First-principles data

Q: What does DFT-LDA give for MgGa2Se4 [P-42m]?
A: The harmonic mean of the directional hole effective masses is 0.774 m_0, the arithmetic mean of the Voigt and Reuss shear moduli is 20.76 GPa, the modulus of elasticity (Hill average) is 53.94 GPa, the elastic stiffness coefficient c11 is 68.65 GPa and the elastic stiffness coefficient c12 is 50.08 GPa.

Task: estimate the r2SCAN meta-GGA result for tetragonal Ti2Ru3RhAl2 [I-4m2, #119].
Answer: mean atomic volume 13.8 A^3/atom